Simulation summary

orthorhombic TaTi₃Si₂Ge₂ (Pmmm), uniaxial strain ∥ [010]: +4.5% by PBE -> cell volume per atom 16.2 A^3/atom
trigonal BAl₂NP₂ (P3m1) by MS2 (remark: doubtful: the gap is so narrow that the bands may be inverted) -> hole conductivity effective mass (directional harmonic mean) 0.394 mₑ